Calculated properties

[RPBE] Th2Ni2Hg (No. 127), (201) slab: RPBE adsorption energy of COOH = -1.64 eV, RPBE adsorption energy of HCOO = -2.74 eV, E_ads(COOH) − E_ads(HCOO) (RPBE) = 1.102 eV
[RPBE] Fe2Si (diiron silicide) (No. 164), (0001) slab: RPBE adsorption energy of COOH = -0.77 eV, RPBE adsorption energy of HCOO = -1.91 eV, E_ads(COOH) − E_ads(HCOO) (RPBE) = 1.141 eV
[RPBE] GdMg2Sn (No. 123), (001) slab: RPBE adsorption energy of COOH = -1.05 eV, RPBE adsorption energy of HCOO = -2.85 eV, E_ads(COOH) − E_ads(HCOO) (RPBE) = 1.799 eV
[RPBE] PtCd2In (No. 194) (remark: −0.45 eV on another face): RPBE adsorption energy of COOH = -0.19 eV